compound & symmetry & case & theory & remark & result \\
\hline
HfTaNb & I4mm, no. 107 & (100) surface plane, 6.7 Å thick layer & HSE06 hybrid DFT & - & density of states within about 0.2 eV of the Fermi energy 0.909 states/eV per atom \\
Pt3S4Te2 & C2/m & (010) surface, 11.3 Å film & DFT (PBEsol) & - & density of states within about 0.2 eV of the Fermi energy 0.426 states/eV per atom \\
TaRu3Al2 & P4/mmm & - & DFT-LDA & - & density of states within about 0.2 eV of the Fermi energy 0.376 states/eV per atom \\
CrPd$_{3}$Cu$_{3}$ & P6$_{3}$/m, no. 176 & (0001) surface plane, 8.8 Å thick layer & DFT (PBEsol) & not the ground state & density of states within about 0.2 eV of the Fermi energy 0.897 states/eV per atom; spin polarisation of the electronic states near the Fermi level 46.78 %; maximum local spin moment 3.272 μB \\
AuCu3Al2 & I41/amd & (001) surface, 17.2 Å film & BEEF-vdW & - & density of states within about 0.2 eV of the Fermi energy 0.291 states/eV per atom \\
LaCoPO & P4/nmm, no. 129 & (100) surface plane, 9.7 Å thick layer & DFT-LDA & - & density of states within about 0.2 eV of the Fermi energy 0.301 states/eV per atom; maximum local spin moment 0.000 μB \\
MgZnIn & P-6m2, no. 187 & - & DFT (PBEsol) & - & density of states within about 0.2 eV of the Fermi energy 0.361 states/eV per atom; average v$_{F}$ 12.10 10⁵ m/s; arithmetic mean of the Voigt and Reuss shear moduli 6.71 GPa; polycrystalline Young's modulus (Hill) 19.28 GPa; elastic constant C$_{11}$ 75.07 GPa; elastic constant C$_{12}$ 67.23 GPa \\
ZrTiC$_{2}$ & R-3m, no. 166 & - & r2SCAN+rVV10 & - & density of states within about 0.2 eV of the Fermi energy 0.135 states/eV per atom \\
Co$_{2}$ZnGe & P4/mmm, no. 123 & - & HISS & - & density of states within about 0.2 eV of the Fermi energy 0.367 states/eV per atom; average v$_{F}$ 2.481 10⁵ m/s \\
TiPdZn2 & F-43m & (110) surface, 6.5 Å film & r2SCAN meta-GGA & - & density of states within about 0.2 eV of the Fermi energy 0.807 states/eV per atom \\
MnRu2Sn & Fm-3m & (110) surface, 4.3 Å film & DFT (PBEsol) & not the ground state & density of states within about 0.2 eV of the Fermi energy 0.992 states/eV per atom; maximum local spin moment 2.960 μB \\
SrCa$_{2}$Mg$_{2}$Ga$_{2}$ & R-3m, no. 166 & (11-20) surface plane, 7.3 Å thick layer & BEEF-vdW & - & density of states within about 0.2 eV of the Fermi energy 0.943 states/eV per atom \\
Ca$_{4}$Pd$_{2}$N & I4/mmm, no. 139 & (100) surface plane, 9.3 Å thick layer & r2SCAN meta-GGA & doubtful: the k-mesh, or the interpolation on it, may be too coarse & density of states within about 0.2 eV of the Fermi energy 0.353 states/eV per atom \\
YAl & Cmcm, no. 63 & (001) surface plane, 8.8 Å thick layer & r2SCAN meta-GGA & - & density of states within about 0.2 eV of the Fermi energy 0.682 states/eV per atom \\
Bi2AsSe & R-3m & - & SOGGA & - & density of states within about 0.2 eV of the Fermi energy 0.530 states/eV per atom; average v$_{F}$ 8.791 10⁵ m/s \\
NbF$_{4}$ & I4/mmm, no. 139 & free-standing 2D crystal, 2L & DFT-LDA & doubtful: the average over energy may be far from the value at the Fermi level itself, and can even change the other way & density of states within about 0.2 eV of the Fermi energy 0.673 states/eV per atom \\